Computed values

HfVO$_4$ (Cmmm, No. 65) by r2SCAN meta-GGA -> heat of formation -3.1 eV per atom
RhCuAs (Pnma) by HSE06 hybrid DFT -> heat of formation -0.4 eV per atom
BSCl (P321, No. 150) by optB86b-vdW -> heat of formation -0.7 eV per atom
silver metaborate (Cc, No. 9) by r2SCANh -> heat of formation -1.6 eV per atom
Ta$_3$W$_4$C$_3$ (P$\bar{3}$m1, No. 164) by r2SCAN meta-GGA -> heat of formation -0.2 eV per atom
Ba(O$_2$)$_4$ (I4$_1$/a, No. 88) by r2SCAN meta-GGA -> heat of formation -0.7 eV per atom
RhIrP (F-43m) by r2SCAN meta-GGA -> heat of formation -0.7 eV per atom
Fe2O3 (Cmcm) by r2SCAN meta-GGA -> heat of formation -1.6 eV per atom; vs observed: Fe2O3 (hematite, R-3c): formation enthalpy = -822 kJ/mol
mercuric fluoride (P$\bar{3}$m1, No. 164) by r2SCAN+D4 -> heat of formation -1.5 eV per atom; vs observed: HgF2 (Fm-3m): formation enthalpy = -405 kJ/mol, or -1.4 eV/atom (298 K)
YAu$_3$Zn$_2$ (Cmmm, No. 65) by r2SCAN meta-GGA -> heat of formation -0.5 eV per atom
ordered W$_{0.8}$Mo$_{0.2}$ (I4/m, No. 87) by r2SCAN meta-GGA -> heat of formation 0.0 eV per atom
Pt$_2$BP$_7$F$_{24}$ (Pm, No. 6) by HSE06+D3 -> heat of formation -2.4 eV per atom
ScZrMnAl$_3$ (P$\bar{3}$m1, No. 164) by r2SCAN meta-GGA -> heat of formation -0.5 eV per atom
Ho$_4$HgS$_2$ (Cmcm, No. 63) by r2SCAN meta-GGA -> heat of formation -1.5 eV per atom
Ba5Sc2Nb3Te5 (I4/mmm) by DFT (PBEsol) -> heat of formation -1.1 eV per atom
LiSr$_2$TiN$_3$ (P4/nmm, No. 129) by r2SCAN meta-GGA -> heat of formation -1.1 eV per atom
Hf$_5$CN$_4$ (R$\bar{3}$m, No. 166) by r2SCAN meta-GGA -> heat of formation -1.8 eV per atom
La6N5F (C2/m) by r2SCAN meta-GGA -> heat of formation -1.8 eV per atom
U$_3$Pt$_4$ (R$\bar{3}$, No. 148) by r2SCAN meta-GGA -> heat of formation -0.9 eV per atom
YSc3O6 (Ia-3) by r2SCAN meta-GGA -> heat of formation -3.8 eV per atom
KGdRu3Si2As (P4/nmm) by r2SCAN meta-GGA -> heat of formation -0.8 eV per atom
Tl$_4$Au$_6$Se$_5$ (P31m, No. 157) by r2SCAN+rVV10 -> heat of formation -0.2 eV per atom
Y$_4$Zr$_5$W$_2$C$_8$ (P2/m, No. 10) by r2SCAN meta-GGA -> heat of formation -0.7 eV per atom
Rb2Ba4Mn5TeO18 (R-3m) by r2SCAN+U -> heat of formation -2.2 eV per atom
Ni$_4$O(OH)$_4$F$_2$ (P4/mbm, No. 127) by r2SCAN+U -> heat of formation -1.4 eV per atom
TiO (F-43m) by r2SCAN meta-GGA -> heat of formation -2.7 eV per atom; vs observed: TiO (phase not stated): formation enthalpy = -526.28 kJ/mol (298 K)
Zn16Sn15TeO48 (P1) by r2SCANh -> heat of formation -1.7 eV per atom
NaCl-type ytterbium monosulfide by r2SCAN+rVV10 -> heat of formation -2.5 eV per atom; vs observed: formation enthalpy = -97.9 kcal/mol (298 K)
BiInSn$_6$Te$_8$ (P4$_2$/mmc, No. 131) by r2SCAN meta-GGA -> heat of formation -0.3 eV per atom
ScNiAs (P63/mmc) by r2SCAN meta-GGA -> heat of formation -1.1 eV per atom
KCr$_{20}$S$_{32}$ (Cm, No. 8) by r2SCAN meta-GGA -> heat of formation -1.0 eV per atom
Cu$_4$S$_3$ (P$\bar{3}$m1, No. 164) by r2SCAN meta-GGA -> heat of formation -0.3 eV per atom